Crystal	Space group	Method	Result
rhombohedral NaGaTa(PO4)3	R3c, No. 161	DFT (r2SCAN)	Ga 4s electron count per atom (filled states) 0.5; mean energy of the filled gallium 4s states measured from the valence band edge -8.02 eV; Ga 4p electron count per atom (filled states) 0.8; mean energy of the filled gallium 4p states measured from the valence band edge -5.56 eV; Ta 5d electron count per atom (filled states) 2.3; mean energy of the filled tantalum 5d states measured from the valence band edge -5.08 eV
tetragonal La2FePt3Si4	P-4m2, No. 115	DFT (r2SCAN)	Vzz(La) 3.71 ×10²¹ V/m²; EFG asymmetry (La) 0.40; La quadrupolar coupling magnitude 18.5 MHz; highest La NQR frequency 3.89 MHz; Vzz(Fe) -3.46 ×10²¹ V/m²; EFG asymmetry (Fe) 0.00
monoclinic C10H10AuN2O2S8	P21/c, No. 14	r²SCAN+rVV10	reflection dip wavelength λ_dip 540 nm; R_min at the reflectivity dip 15 %
monoclinic C4H16As2N2O8	P21/c, No. 14	hybrid DFT (HSE06)	calculated minimum direct band gap 6.48 eV; calculated Eg (with SOC) 6.43 eV
hexagonal HfZrCSe	P63mc, No. 186	DFT (r2SCAN)	reflectance at 450 nm 35 %; reflectance at 550 nm 44 %; reflectance at 633 nm 51 %; reflectance at 650 nm 53 %
PaU4O10	I4/m	r²SCAN+U	unsigned on-site spin magnetic moment (Pa, w/ SOC) 0.17 μB; unsigned on-site spin magnetic moment (U, w/ SOC) 1.76 μB; net μ_spin (SOC) 8.53 μB per formula unit
MgGeBr4	C2/m	r²SCAN+rVV10	average volume per atom 27.9 Å3/atom
rhombohedral CsTcF6	R-3m, No. 166	DFT (r2SCAN)	me* 12.00 m_e